Computed values

[DFT (PBEsol)] NiRh2Tb2 (Cmce): formation energy = -0.64 eV/atom
[r2SCAN meta-GGA] InRh2 (Pnma): formation energy = -0.25 eV/atom
[HSE06 hybrid DFT] Zn3Ni36FeO40 (P-1): formation energy = -1.47 eV/atom
[r2SCAN+rVV10] Ca4Bi2O (I4/mmm): formation energy = -1.76 eV/atom
[r2SCAN meta-GGA] Cu2Mo3Se4 (P-1): formation energy = -0.46 eV/atom
[r2SCAN+rVV10] InSbTe3 (P2/m), no spin: formation energy = -0.26 eV/atom
[r2SCAN meta-GGA] Cu2O2Sr (I41/amd): formation energy = -1.53 eV/atom
[r2SCAN meta-GGA] GaMg31P32Ru32 (Cm): formation energy = -0.68 eV/atom
[r2SCAN+rVV10] TlTb4Se3 (I4/mmm): formation energy = -1.72 eV/atom
[HSE06 hybrid DFT] GeP4SnZn2 (I-4): formation energy = -0.27 eV/atom
[HSEsol] GaSb16Si7Zn8 (I-4): formation energy = -0.03 eV/atom
[r2SCAN meta-GGA] CoRu (Pmma): formation energy = 0.18 eV/atom
[HSE06+D3] AgGaMgTe3 (Cm): formation energy = -0.50 eV/atom
[r2SCAN+rVV10] Cd2SeS (P-4m2): formation energy = -0.75 eV/atom
[r2SCAN+rVV10] HoI6Na3 (C2): formation energy = -1.52 eV/atom
[r2SCAN meta-GGA] Ca2TaN3 (C2/c): formation energy = -1.40 eV/atom